Calculated properties

At the LDA level, ordered ZnS$_{0.8}$Te$_{0.2}$ in I$\bar{4}$m2, tetragonal (ε$_{biax}$ = -3% in the (001) plane) shows a ΔE vs. the undeformed cell of 11.88 meV per atom and a ⟨σ$_{∥}$⟩ (tension positive) of -3.105 GPa. At the PBE level, CeYCo6B4 in P6/mmm (remark: doubtful: it includes the strain energy of another functional's geometry) shows an E$_{f}$ of -0.48 eV/atom. At the PET-OMat-S (machine-learned potential) level, gallium aluminum sulfide (GaAlS$_{3}$) in Imma, orthorhombic (remark: without LO-TO splitting) shows a highest phonon wavenumber at q = 0 (without LO–TO splitting) of 435 cm⁻¹. At the PBEsol level, iridium selenide (Ir$_{2}$Se$_{3}$) in Pbcn, orthorhombic (under biaxial strain of +3% in the (001) plane, other dimensions fixed) shows a ⟨σ$_{∥}$⟩ (tension positive) of 9.589 GPa. At the PBE level, Al4Sb3As in P-43m (remark: doubtful) shows a mean high-frequency relative permittivity of 11.80. At the CHGNet 0.3.0 (machine-learned potential) level, lutetium bismuth iron oxide (LuBi$_{2}$FeO$_{6}$) in R$\bar{3}$, rhombohedral (under an applied pressure of 20 GPa) shows a volume of 12.1 Å³/atom. At the r2SCAN level, purple plague (AuAl$_{2}$) (under an applied pressure of 10 GPa) shows a density of states N(E) averaged over approximately E$_{F}$ ± 0.2 eV of 0.279 states/eV per atom and a mean Fermi velocity ⟨v$_{F}$⟩ of 11.38 10⁵ m/s. At the MACE-MPA-0 (machine-learned potential) level, C1 O4 Si1 in P321, trigonal shows an E$_{f}$ of -1.79 eV/atom.